Simulation summary

LaMg6Al2 in P4/mmm / PET-OMat-S (machine-learned potential) / C44: 31.48 GPa / Poisson's ratio (Hill): 0.256 / longitudinal wave speed c_L in a polycrystal: 5.371 km/s / transverse elastic wave velocity in the polycrystal: 3.077 km/s / Debye temperature Θ_D from the average sound velocity: 355.2 K
Ir2Si3 in P63/mmc / PET-OMat-S (machine-learned potential) / C44: 82.06 GPa / Poisson's ratio (Hill): 0.362